Computed values

EuSrTi2O6 in I-42m (at 4 GPa) was studied in MACE-MPA-0 (machine-learned potential), where its volume equals 12.0 Å3/atom.